formula	symmetry	case	method	remark	result	measured
Sr5GeP2	#14	-	r2SCAN meta-GGA	-	net magnetic moment μ 0.00 Bohr magnetons per atom	-
Mn9Ga5Al2	P4/mmm	-	r2SCAN meta-GGA	-	formation enthalpy -0.23 eV/atom	-
YZr2NbFe8	P-4m2	-	r2SCAN+rVV10	-	theoretical bandgap 0.00 eV	-
Ba4As2Te	#81	-	HSE06 hybrid DFT	-	theoretical bandgap 1.66 eV	-
Ni3Cu3Te	#38	-	r2SCAN meta-GGA	the magnetic order is undecided	maximum magnetic moment on an individual atom 0.56 μB; J_s 0.00 T; absolute spin polarisation at the Fermi level 0.00 %; energy advantage of parallel spin alignment over the best alternative arrangement -1 meV per magnetic atom	-
Ba5LaRu2Nb8O30	#83	-	r2SCAN meta-GGA	-	maximum magnetic moment on an individual atom 0.46 μB; J_s 0.00 T; absolute spin polarisation at the Fermi level 0.00 %; energy advantage of parallel spin alignment over the best alternative arrangement -5 meV per magnetic atom	-
SrFeO(BO3)	Pnma	-	HSE06 hybrid DFT	-	mean AM spin splitting at the HSE06 level 0.027 eV	-
NiMo2O7	Pnna	-	r2SCAN+U+rVV10	-	mass density 5.34 g/cc; energy relative to the most stable decomposition products 52 meV/atom	-
Cs4Au4InBi	I-4	(100) surface	r2SCAN meta-GGA	-	ionization potential (IP) 1.72 eV	-
K2CuMn2(SH)S3	#39	-	r2SCAN meta-GGA	-	max. AM spin splitting 0.26 eV; mean altermagnetic spin-splitting energy ⟨ΔE⟩ 0.044 eV; altermagnetic (AM) stabilisation energy ΔE = min(E_non-AM) − min(E_AM) 1.0 meV per magnetic atom	-
CaY2HfSe6	#74	-	r2SCAN meta-GGA	-	mean atomic volume 28.3 Å^3/atom	-
Tm3ScV4Ge4	#99	-	r2SCAN meta-GGA	-	mean atomic volume 19.2 Å^3/atom	-
Li2C2O4·8H2O	#2	-	HSE06 hybrid DFT	-	theoretical bandgap 5.27 eV	-
AgVNO5	#5	-	r2SCAN+U+rVV10	-	mean atomic volume 12.1 Å^3/atom	-
Nb10V14InSn7H2	#65	double counting: fixed, bands: pbesol, kelvin: 600	PBEsol+DMFT at 600 K with a fixed double counting, paramagnetic	-	energy gap from paramagnetic DMFT 0.0 eV; m*/m_band (DMFT) 1.50; linear specific-heat coefficient γ (DMFT, per f.u.) 176.1 mJ/(mol K²); maximum single-axis long-lived local moment of the paramagnetic phase from DMFT 0.82 μB; highest DMFT-calculated instantaneous local moment along the quantization axis 2.12 μB	-
Ni2InAlO5	#8	-	r2SCAN+U	-	mass density 5.99 g/cc; energy relative to the most stable decomposition products 49 meV/atom	-
rutile magnesium difluoride	-	-	r2SCAN0	-	theoretical min. direct gap 10.96 eV; mass density 3.24 g/cc; energy relative to the most stable decomposition products -3914 meV/atom	band gap 12.0 eV, density 3.177 g/cm³ (sellaite, rutile type, 291 K, X-ray diffraction)
Mn2Co4GeP	#123	-	r2SCAN meta-GGA	-	mass density 8.35 g/cc; energy relative to the most stable decomposition products 59 meV/atom; E_coh 4.40 eV/atom; electronic DOS g(E_F) 0.23 per eV per atom	-
ordered Sn0.25Ge0.25Si0.5	#2	spin-unpolarized	r2SCAN meta-GGA	-	mean atomic volume 24.4 Å^3/atom	-
Co3RhSi2	#166	-	r2SCAN meta-GGA	-	formation enthalpy -0.43 eV/atom	-
Zn2Ti3O8	#14	-	r2SCAN meta-GGA	-	net magnetic moment μ 0.00 Bohr magnetons per atom	-
vanadia	#11	-	r2SCAN+U+rVV10	-	rigidity modulus 29 GPa; Young's modulus 75 GPa	-
MnTi2GeO6	#146	-	r2SCAN+U	-	net magnetic moment μ 0.00 Bohr magnetons per atom	-
LiZn2ScS4	#31	(010) facet	r2SCAN+rVV10	-	surface energy 0.59 J m-2	-